cubic gallium phosphide, Cd_{Ga}-V_{P} pair, charge +1, spin 1/2, about Cs symmetry, nucleus: P with 4 Ga at 2.36 Å, 5.79 Å from the atom with the most spin, mean of 2 alike; PBEsol on HSE06 geometries (remark: this charge is never the stable one; the isotropic part lacks core polarization; in a test radical the isotropic part was over 25% off the all-electron value); isotropic ³¹P hyperfine coupling constant: 15.7 MHz; axial hyperfine parameter b of phosphorus-31 (with A∥ = a + 2b): 1.35 MHz